{"compound": "TiAcAsO2", "space_group": "Cmcm, no. 63", "system": "300 K", "method": "r²SCAN", "frequency below which heat is carried in 100 nm grains (50%) [cm-1]": 87, "frequency below which heat is carried in 100 nm grains (90%) [cm-1]": 329}
{"compound": "BaTm2ZnO5", "space_group": "Pnma", "system": "at 300 K", "method": "r²SCAN", "frequency below which heat is carried in 100 nm grains (50%) [cm-1]": 63, "frequency below which heat is carried in 100 nm grains (90%) [cm-1]": 219}
{"compound": "Al3O3N", "space_group": "R-3m, no. 166", "system": "600 K", "method": "r²SCAN", "frequency below which heat is carried in 100 nm grains (50%) [cm-1]": 185, "frequency below which heat is carried in 100 nm grains (90%) [cm-1]": 467}
{"compound": "YbOCl", "space_group": "R-3m, no. 166", "system": "300 K", "method": "r2SCAN+rVV10", "frequency below which heat is carried in 100 nm grains (50%) [cm-1]": 82, "frequency below which heat is carried in 100 nm grains (90%) [cm-1]": 146}
{"compound": "CaNi2O4", "space_group": "P2/c", "system": "at 300 K", "method": "r2SCAN+U", "frequency below which heat is carried in 100 nm grains (50%) [cm-1]": 93, "frequency below which heat is carried in 100 nm grains (90%) [cm-1]": 258}
{"compound": "cadmium beryllium sulfide (Cd3BeS4)", "space_group": "I-42m, no. 121", "system": "300 K", "method": "r²SCAN", "frequency below which heat is carried in 100 nm grains (50%) [cm-1]": 48, "frequency below which heat is carried in 100 nm grains (90%) [cm-1]": 95}
{"compound": "TaCu3Te3Se", "space_group": "R3m, no. 160", "system": "600 K", "method": "r2SCAN+rVV10", "frequency below which heat is carried in 100 nm grains (50%) [cm-1]": 38, "frequency below which heat is carried in 100 nm grains (90%) [cm-1]": 67}
{"compound": "lanthanum gallium telluride (LaGaTe2)", "space_group": "P2_1/m, no. 11", "system": "300 K", "method": "r2SCAN+rVV10", "frequency below which heat is carried in 100 nm grains (50%) [cm-1]": 34, "frequency below which heat is carried in 100 nm grains (90%) [cm-1]": 107}
{"compound": "strontium zirconium oxide (Sr2ZrO4)", "space_group": "Pbam, no. 55", "system": "300 K", "method": "r²SCAN", "frequency below which heat is carried in 100 nm grains (50%) [cm-1]": 97, "frequency below which heat is carried in 100 nm grains (90%) [cm-1]": 250}
{"compound": "rubidium mercury tin telluride (Rb2HgSnTe4)", "space_group": "I-42m, no. 121", "system": "300 K", "method": "r2SCAN+rVV10", "frequency below which heat is carried in 100 nm grains (50%) [cm-1]": 29, "frequency below which heat is carried in 100 nm grains (90%) [cm-1]": 70}
{"compound": "ZnSr2PN", "space_group": "P2_1/m, no. 11", "system": "600 K", "method": "r²SCAN", "frequency below which heat is carried in 100 nm grains (50%) [cm-1]": 67, "frequency below which heat is carried in 100 nm grains (90%) [cm-1]": 152}
{"compound": "cesium yttrium cadmium selenide (CsYCdSe3)", "space_group": "Cmcm, no. 63", "system": "300 K", "method": "r2SCAN+rVV10", "frequency below which heat is carried in 100 nm grains (50%) [cm-1]": 49, "frequency below which heat is carried in 100 nm grains (90%) [cm-1]": 147}
{"compound": "lanthanum zinc aluminum sulfide (La3ZnAlS7)", "space_group": "P6_3, no. 173", "system": "300 K", "method": "r²SCAN", "frequency below which heat is carried in 100 nm grains (50%) [cm-1]": 45, "frequency below which heat is carried in 100 nm grains (90%) [cm-1]": 118}
{"compound": "ScNbPd2Sn2 intermetallic", "space_group": "Pmn2_1, no. 31", "system": "300 K", "method": "r²SCAN", "frequency below which heat is carried in 100 nm grains (50%) [cm-1]": 69, "frequency below which heat is carried in 100 nm grains (90%) [cm-1]": 120}
{"compound": "Sn3Se2S2", "space_group": "C2/m, no. 12", "system": "300 K", "method": "r2SCAN+rVV10", "frequency below which heat is carried in 100 nm grains (50%) [cm-1]": 43, "frequency below which heat is carried in 100 nm grains (90%) [cm-1]": 131}
{"compound": "barium erbium nickel oxide (BaEr2NiO5)", "space_group": "Immm, no. 71", "system": "300 K", "method": "r2SCAN+U", "frequency below which heat is carried in 100 nm grains (50%) [cm-1]": 79, "frequency below which heat is carried in 100 nm grains (90%) [cm-1]": 299}
{"compound": "NiV2O10P2", "space_group": "P2_1/c, no. 14", "system": "300 K", "method": "r2SCAN+U", "frequency below which heat is carried in 100 nm grains (50%) [cm-1]": 84, "frequency below which heat is carried in 100 nm grains (90%) [cm-1]": 313}
{"compound": "bismuth gold oxide (BiAu3O6)", "space_group": "C2/m, no. 12", "system": "300 K", "method": "r²SCAN", "frequency below which heat is carried in 100 nm grains (50%) [cm-1]": 62, "frequency below which heat is carried in 100 nm grains (90%) [cm-1]": 268}
{"compound": "barium indium oxide (BaIn2O4)", "space_group": "P2_1/m, no. 11", "system": "600 K", "method": "r²SCAN", "frequency below which heat is carried in 100 nm grains (50%) [cm-1]": 72, "frequency below which heat is carried in 100 nm grains (90%) [cm-1]": 214}
{"compound": "BaZn3Sn4O12", "space_group": "Im-3", "system": "at 600 K", "method": "r²SCAN", "frequency below which heat is carried in 100 nm grains (50%) [cm-1]": 95, "frequency below which heat is carried in 100 nm grains (90%) [cm-1]": 270}
{"compound": "FeNaGe2O6 pyroxene", "system": "300 K", "method": "r2SCAN+U", "frequency below which heat is carried in 100 nm grains (50%) [cm-1]": 77, "frequency below which heat is carried in 100 nm grains (90%) [cm-1]": 246}
{"compound": "In3PS3", "space_group": "Pmn2_1, no. 31", "system": "600 K", "method": "r2SCAN+rVV10", "frequency below which heat is carried in 100 nm grains (50%) [cm-1]": 46, "frequency below which heat is carried in 100 nm grains (90%) [cm-1]": 105}
{"compound": "NiAs-type TiS", "system": "600 K", "method": "r²SCAN", "frequency below which heat is carried in 100 nm grains (50%) [cm-1]": 136, "frequency below which heat is carried in 100 nm grains (90%) [cm-1]": 230}
{"compound": "scandium indium iridium oxide (ScInIrO6)", "space_group": "P-31c, no. 163", "system": "600 K", "method": "r²SCAN", "frequency below which heat is carried in 100 nm grains (50%) [cm-1]": 71, "frequency below which heat is carried in 100 nm grains (90%) [cm-1]": 220}